Simulation summary

Cl4Cs2I2Pd [#139], (100) surface plane, 8.0 Å thin film / HSE / CBM depth below vacuum: 4.23 eV
Al2O3 [C2/c], (010) surface, 5.7 Å film / TASK / CBM depth below vacuum: 1.39 eV [lab value: Al2O3 (phase not stated): electron affinity = 1.35 eV]